DFT results

According to DFT (r2SCAN), BiSc3As4O16 [P2] has a cell volume per atom of 11.3 Å³ per atom.
According to MACE-MPA-0 (machine-learned potential), B2NP [P3m1] has a minimum optical phonon frequency ω_min at the Γ point (imaginary modes negative) of 270.1 cm^-1.